Calculated properties

| Compound | Space group | Method | Result |
|---|---|---|---|
| KPb₅GaO₁₂ | C2/m | r²SCAN+rVV10 | crystallographic density Dx 7.71 g cm⁻³; formation energy with respect to competing phases 38 meV atom⁻¹; cohesive energy of the solid 4.05 eV atom⁻¹ |
| CaMg₅Ni₂O₈ | I4/mmm | r²SCAN+U+rVV10 | mh* along the lightest direction 0.90 mₑ; largest principal effective mass of holes 41.44 mₑ; splitting between the spin-up and spin-down valence band maxima 0.00 eV; VB1–VB2 splitting at the VBM 0.19 eV |